DFT results

Compound & Symmetry & Theory & Result \\
\hline
K$_{2}$LiAsF$_{6}$ & Fm$\bar{3}$m, no. 225 & DFT-r2SCAN & density of states effective mass for electrons 8.8 m₀; effective density of states in the conduction band at 300 K 6.6e+20 cm^-3; energy difference between the first and second conduction bands 0.00 eV; m$_{h}$ 2.9 m₀; density of states effective mass of holes 8.9 m₀; VB effective density of states at 300 K 6.7e+20 cm^-3 \\
PdCuAg$_{2}$ & Pmma, no. 51 & DFT-r2SCAN & Pd 4d partial density of states at the Fermi level per eV per Pd atom 0.22; Cu 3d partial density of states at the Fermi level per eV per Cu atom 0.13; Ag 4d partial density of states at the Fermi level per eV per Ag atom 0.036 \\